Computed values

Pd₂ScMg₂ (P3̄m1), (101̄1) surface, t_film = 12.7 Å by HISS → D(E) averaged from about 0.2 eV below to about 0.2 eV above E_F 0.460 states/eV per atom
CaPtAl4 (Cmcm), (110) surface, 12.1 Å film by HISS → D(E) averaged from about 0.2 eV below to about 0.2 eV above E_F 0.260 states/eV per atom
L12 Ir₃Ta (Pm3̄m) by PBEsol → D(E) averaged from about 0.2 eV below to about 0.2 eV above E_F 0.368 states/eV per atom, mean magnitude of the group velocity on the Fermi surface 6.056 10⁵ m/s
PdCu3 (I4/mmm), (100) surface, 5.5 Å film by PBEsol → D(E) averaged from about 0.2 eV below to about 0.2 eV above E_F 0.294 states/eV per atom
ThCr2Si2-type Rh₂BaAs₂ by r2SCAN → D(E) averaged from about 0.2 eV below to about 0.2 eV above E_F 0.664 states/eV per atom
Sc₂YN (R3̄m), (112̄0) surface, t_film = 4.9 Å by HSE06 → D(E) averaged from about 0.2 eV below to about 0.2 eV above E_F 0.663 states/eV per atom
Zn₂IrMg₂ (C2/c) by HSE06 → D(E) averaged from about 0.2 eV below to about 0.2 eV above E_F 0.304 states/eV per atom
CuRh₅Fe₄ (P4/mmm), (101) surface, t_film = 8.8 Å by r2SCAN+rVV10 → D(E) averaged from about 0.2 eV below to about 0.2 eV above E_F 0.490 states/eV per atom, spin polarization near the Fermi level -51.01 %, highest spin moment of any atom 3.524 Bohr magnetons
Al₆CuPt₃ (P3m1), (112̄0) surface, t_film = 4.2 Å by HSE06 (remark: doubtful) → D(E) averaged from about 0.2 eV below to about 0.2 eV above E_F 0.330 states/eV per atom
TiZrSe₂Te₂ (P2/m) by TASK → D(E) averaged from about 0.2 eV below to about 0.2 eV above E_F 0.153 states/eV per atom
Cu₂Ni₂Ru (R3̄m), (0001) surface, t_film = 10.2 Å by HSE06 → D(E) averaged from about 0.2 eV below to about 0.2 eV above E_F 0.440 states/eV per atom
BiTaTi₂ (P4/mmm), (110) surface, t_film = 9.8 Å by HSE06 → D(E) averaged from about 0.2 eV below to about 0.2 eV above E_F 0.585 states/eV per atom
Al₅Fe (Pmma), (001) surface, t_film = 20.8 Å by HSE06 → D(E) averaged from about 0.2 eV below to about 0.2 eV above E_F 0.270 states/eV per atom
B19 PdTi, (100) surface, t_film = 9.1 Å by r2SCAN → D(E) averaged from about 0.2 eV below to about 0.2 eV above E_F 1.285 states/eV per atom
TiNbAlN (P-6m2), (11-20) surface, 4.5 Å film by HSE06 → D(E) averaged from about 0.2 eV below to about 0.2 eV above E_F 0.427 states/eV per atom
Ni₃Sb (Pm3̄m), (111) surface, t_film = 6.4 Å by TM (remark: doubtful: the average over energy may be far from the value at the Fermi level itself, and can even change the other way) → D(E) averaged from about 0.2 eV below to about 0.2 eV above E_F 0.818 states/eV per atom
AlAg (P2₁/m), (001) surface, t_film = 19.9 Å by PBEsol → D(E) averaged from about 0.2 eV below to about 0.2 eV above E_F 0.261 states/eV per atom
BaZn2AlSn (I4mm), (100) surface, 9.2 Å film by r2SCAN → D(E) averaged from about 0.2 eV below to about 0.2 eV above E_F 0.425 states/eV per atom
InZn₂La, film, in (001) orientation,, around 8 Å in thickness, indices relative to the ordered structure's axes, outermost In exchanged for Cd by r2SCAN → D(E) averaged from about 0.2 eV below to about 0.2 eV above E_F 0.722 states/eV per atom
AgPt₂Mg₆ (P3̄m1), (101̄0) surface, t_film = 11.9 Å by r2SCAN+SOC → D(E) averaged from about 0.2 eV below to about 0.2 eV above E_F 0.353 states/eV per atom
Nb5Ru3 (P4/mmm), (110) surface, 6.7 Å film by r2SCAN → D(E) averaged from about 0.2 eV below to about 0.2 eV above E_F 0.938 states/eV per atom
GaY₃Si₃ (Imm2), (100) surface, t_film = 9.7 Å by WC → D(E) averaged from about 0.2 eV below to about 0.2 eV above E_F 0.655 states/eV per atom
Zr₂Hf (P6/mmm) by PBEsol → D(E) averaged from about 0.2 eV below to about 0.2 eV above E_F 0.781 states/eV per atom, mean magnitude of the group velocity on the Fermi surface 3.755 10⁵ m/s
Rb4Hg2O (C2/m), (010) surface, 10.6 Å film by BEEF-vdW → D(E) averaged from about 0.2 eV below to about 0.2 eV above E_F 0.586 states/eV per atom
IrCuAl2 (Cmme), (110) surface, 6.4 Å film by rev-vdW-DF2 → D(E) averaged from about 0.2 eV below to about 0.2 eV above E_F 0.488 states/eV per atom
W₃Ti (Immm), (010) surface, t_film = 6.6 Å by LDA → D(E) averaged from about 0.2 eV below to about 0.2 eV above E_F 1.159 states/eV per atom
Mo₂WO₆ (P4₂/mnm), (100) surface, t_film = 7.4 Å by GAM → D(E) averaged from about 0.2 eV below to about 0.2 eV above E_F 0.461 states/eV per atom
HfZr2NbN4 (P4/mmm), (110) surface, 11.2 Å film by PBEsol → D(E) averaged from about 0.2 eV below to about 0.2 eV above E_F 0.318 states/eV per atom
Sc₄GeS₃, film, in (100) orientation,, about 8 Å thick, with yttrium in place of the outermost scandium by PBEsol (remark: doubtful) → D(E) averaged from about 0.2 eV below to about 0.2 eV above E_F 0.302 states/eV per atom
RhWV₂ (P4/mmm), (110) surface, t_film = 6.4 Å by HSE06 → D(E) averaged from about 0.2 eV below to about 0.2 eV above E_F 0.782 states/eV per atom
CrPtNi3 (C2/m), (100) surface, 6.3 Å film by r2SCAN (remark: doubtful) → D(E) averaged from about 0.2 eV below to about 0.2 eV above E_F 1.346 states/eV per atom
Sc3FeIn3Ge2 (P-62m), (10-10) surface, 18.3 Å film by PBEsol → D(E) averaged from about 0.2 eV below to about 0.2 eV above E_F 0.616 states/eV per atom